{"compound": "single adsorbed tungsten atom on (110)-oriented copper strained 3% in biaxial tension", "method": "transition-state theory on PBEsol with r²SCAN+rVV10's prefactor", "remark": "not checked against measurements; the adatom is metastable, as it's lower once it enters or rearranges the surface; functionals disagree on its spin; the prefactor is assumed, and may be tenfold off", "per-path rate constant for adatom exchange with a surface atom at 25 °C [s⁻¹]": 1.6e+10, "per-path rate constant for adatom exchange with a surface atom at 100 °C [s⁻¹]": 4.2e+10}
{"compound": "a single Re adatom on Al(111)", "method": "transition-state theory on PBEsol", "remark": "the same calculation in r2SCAN+rVV10 missed its lab check on barriers; the adatom is metastable, as it's lower once it enters or rearranges the surface; functionals disagree on its spin; the prefactor is assumed, and may be tenfold off; only a scale, as the barrier is under 3 kT", "per-path rate constant for adatom exchange with a surface atom at 25 °C [s⁻¹]": 3.5e+11, "per-path rate constant for adatom exchange with a surface atom at 100 °C [s⁻¹]": 7.8e+11, "per-path rate constant for adatom exchange with a surface atom at 250 °C [s⁻¹]": 2.1e+12, "per-path rate constant for adatom exchange with a surface atom at 400 °C [s⁻¹]": 3.9e+12}